Simulation summary

[r2SCAN ΔSCF on HSE06 geometries] a-Al2O3 on a-In3GaZn2O8, O atom (bonded to 2 Al at 1.93 to 1.98 Å, 1 Zn at 1.98 Å and 1 In at 2.18 Å; 3.0 Å from the defect's centre; 0.5 Å into the amorphous In3GaZn2O8 from the interface) at an In vacancy with added H (charge -2; 2.3 Å into the amorphous In3GaZn2O8 from the interface) in a stack (remark: atoms' shifts narrowly missed their lab check; one small model of the interface; includes a wider rearrangement of the stack; atoms move off their sites): O 1s CLS vs. mean BE inside defect-free a-In3GaZn2O8 = -0.55 eV
[PBE0-D3(BJ)//ωB97X-D3(BJ)] exchange reaction SiHCl2CH3(g) + Al(CH3)3(g) → SiHCl(CH3)2(g) + Al(CH3)2Cl(g) (remark: not checked against measurements): ΔH‡(298 K) relative to separated reactants on the singlet surface = 57.1 kJ mol⁻¹